First-principles data

ordered Hf0.5Zr0.5S2 (No. 12), Nb_Hf, 1 in 6 by LDA (remark: doubtful: it includes the strain energy of another functional's geometry) -> substitution energy 1.9 eV
ordered Na0.25Li0.75GaS2 (No. 81) by PBEsol -> formation energy -1.0 eV per atom
ordered K0.5Na0.5LiTe(110) (No. 51), 7.0 Å film by PBEsol -> mean distance to the nearest neighbour 2.862 Å, distance between the film's outermost nuclei 5.098 Å, shortest distance between two atoms 2.621 Å
TiAu2(001) (No. 139), 8.5 Å film by r2SCAN -> magnetic moment 0.2 μB per atom
2H-WTe2, sheet, 2 layers by rev-vdW-DF2 -> cleavage energy 0.4 J/m²
YSc3AlInN6 (Pmm2) by PBEsol -> formation energy -1.4 eV per atom
HfVGe, (001) film, about 7 Å thick (on the ordered crystal's own axes), with As for the outermost Ge by PBE -> density of states within about 0.2 eV of the Fermi level 0.661 states/eV per atom
ZnGeN2 (No. 160), C_N (next to 3 Ge and 1 Zn), 1 in 14 by PBE -> substitution energy 1.1 eV
Ca2SrPBi(110) (No. 123), 12.3 Å film by MACE-MPA-0 (machine-learned potential) -> surface energy 0.4 J/m²
Ge, N_Ge, 1 in 32 by LDA (remark: doubtful: it includes the strain energy of another functional's geometry) -> substitution energy 1.4 eV
ordered Sn0.5Ge0.5Se0.5Te0.5(010) (No. 160), 8.4 Å film by optB88-vdW -> electron affinity 4.3 eV
SnPb3S2Se2, sheet by LDA (remark: doubtful) -> electron affinity 3.2 eV
CaHfNi2C2 (No. 115) by PBE -> density of states within about 0.4 eV of the Fermi level 0.465 states/eV per atom
InBP2 (P3m1), (11-20) surface, 3.6 Å film by PBEsol -> ionization energy 5.3 eV
Cu3Au-type PdAu3 by PET-MAD-S 1.6 (machine-learned potential) -> bulk modulus 119 GPa
ordered Hf0.5Ti0.5Si2 (No. 38) by PBEsol -> density of states within about 0.2 eV of the Fermi level 0.232 states/eV per atom